Simulation summary

HISS predicts that an O vacancy near the amorphous Al₂O₃/β-Ga₂O₃(-201) interface (1.1 Å into the β-Ga2O3 from interface 1) (remark: one site in one model; the same calculation in HSE06 missed its lab check) has a defect transition energy (+2/0) measured upward from the top of the β-Ga₂O₃ valence band of 3.12 eV.